DFT results

compound  symmetry  case  method  remark  result  measured
InGa3O6  Cm  -  LDA  doubtful  directionally averaged hole effective mass (harmonic mean) 3.810 m_e  -
Zn2Hg2SnS5  Imm2, no. 44  -  PBE  doubtful  directionally averaged hole effective mass (harmonic mean) 1.751 m_e  -
Li4ZrO4  Cmcm  -  vdW-DF-cx  -  directionally averaged hole effective mass (harmonic mean) 2.132 m_e  -
ordered Mg0.5Zn0.5Ga2O4  F-43m, no. 216  -  PBEsol  doubtful  directionally averaged hole effective mass (harmonic mean) 2.325 m_e  -
Al2ScYO6  P-3m1, no. 164  -  PBE  -  directionally averaged hole effective mass (harmonic mean) 1.201 m_e  -
silver orthovanadate  P-1, no. 2  +3% (001) biaxial strain  PBEsol  doubtful: it relaxed to a cell whose proportions differ from the given one's by over 8%  directionally averaged hole effective mass (harmonic mean) 1.131 m_e; total energy per atom referenced to zero strain 3.499 meV/atom; average in-plane normal stress (+ tensile, − compressive) 1.498 GPa  -
ordered In0.2Ga0.8P0.6As0.4  R3m, no. 160  +1% (10-10) biaxial strain  PBEsol  -  directionally averaged hole effective mass (harmonic mean) 0.128 m_e; total energy per atom referenced to zero strain 1.950 meV/atom; average in-plane normal stress (+ tensile, − compressive) 1.494 GPa  -
BiTlI4  Cmmm, no. 65  -  PBEsol  -  directionally averaged hole effective mass (harmonic mean) 0.414 m_e  -
sphalerite-type cadmium telluride  -  -  r2SCAN  -  directionally averaged hole effective mass (harmonic mean) 0.206 m_e; melting temperature 1275 K  hole mass = 0.66 m_e (zincblende, 77 K), melting point = 1365 K (zinc blende, congruent)
MgZn5Se3Te3  P3m1  +3.38% shear strain between [11-20] and [0001]  PBEsol  -  directionally averaged hole effective mass (harmonic mean) 0.240 m_e; total energy per atom referenced to zero strain 1.566 meV/atom; tangential stress 0.571 GPa  -
ordered YIn0.5Ga0.5O3  P-6m2, no. 187  -  PBE  -  directionally averaged hole effective mass (harmonic mean) 1.169 m_e  -
Ga4AlYN6  Cm, no. 8  -  PBEsol  -  directionally averaged hole effective mass (harmonic mean) 1.458 m_e  -
CdMgPCl  Pmm2, no. 25  -  PBE  doubtful  directionally averaged hole effective mass (harmonic mean) 0.638 m_e  -
SnZrMg4Si2N8  P1, no. 1  -  PBE  -  directionally averaged hole effective mass (harmonic mean) 2.132 m_e  -
Al3AsSb2  Cm, no. 8  -  RPBE  -  directionally averaged hole effective mass (harmonic mean) 0.202 m_e  -
Ag2TaNbO6  R3  -2% biaxial strain in the (0001) plane  PBEsol  -  directionally averaged hole effective mass (harmonic mean) 1.417 m_e; total energy per atom referenced to zero strain 7.920 meV/atom; average in-plane normal stress (+ tensile, − compressive) -5.220 GPa  -
monoclinic indium germanate  -  under uniaxial strain of -1.2% in the [001] direction  PBE+D3  -  directionally averaged hole effective mass (harmonic mean) 1.281 m_e  -
scandium aluminate  R3c, no. 161  -  LDA  -  directionally averaged hole effective mass (harmonic mean) 1.075 m_e; Hill shear modulus 109.4 GPa; polycrystalline Young's modulus (Hill) 276.5 GPa; stiffness matrix element C11 404.2 GPa; stiffness matrix element C12 188.4 GPa  ScAlO3 (perovskite, Pnma): shear modulus = 140 GPa (isotropic aggregate value)
Os4GeSi3  R3  +3% biaxial strain in the (11-20) plane, other dimensions held  LDA  doubtful: the gap is so narrow that the bands may be inverted  directionally averaged hole effective mass (harmonic mean) 0.715 m_e  -
tetragonal zirconia  -  under uniaxial strain of +1% in the [110] direction  LDA  doubtful  directionally averaged hole effective mass (harmonic mean) 1.493 m_e  -
Ga4Br7  R-3m, no. 166  -0.75% (0001) biaxial strain  r2SCAN  -  directionally averaged hole effective mass (harmonic mean) 2.453 m_e; total energy per atom referenced to zero strain 0.529 meV/atom; average in-plane normal stress (+ tensile, − compressive) -0.276 GPa  -
anatase-type SnO2  I41/amd  +2.4% biaxial strain in the (001) plane  PBE  -  directionally averaged hole effective mass (harmonic mean) 2.562 m_e  -
Mo3S5Te  -  ultrathin sheet, in-plane ε_xx = ε_yy = +2%  PBEsol  -  directionally averaged hole effective mass (harmonic mean) 3.061 m_e; total energy per atom referenced to zero strain 10.63 meV/atom; mean normal membrane stress (tension positive) 2.928 N/m  -
lithium hydroxide  P4/nmm, no. 129  ε_biax = +2% in the (001) plane, all other strains zero  rev-vdW-DF2  -  directionally averaged hole effective mass (harmonic mean) 1.933 m_e; total energy per atom referenced to zero strain 1.095 meV/atom; average in-plane normal stress (+ tensile, − compressive) 1.596 GPa  -